compound, symmetry, case, theory, remark, calculated bandgap [eV]
zinc-blende MnN, "F-43m, no. 216", -, r2SCAN+rVV10, -, 0.27
Fr2MnI2Cl4, I4/mmm, -, HSEsol, "doubtful: the cells may differ in a second way, such as a distortion that only some of them made, so their differences needn't come from the stated change", 0.28
trigonal CsHgBiF6, "P312, no. 149", -, PBEsol, -, 3.39
L12-ordered Fe3Pt, -, -3% biaxial strain in the (111) plane, SCAN, -, 0.00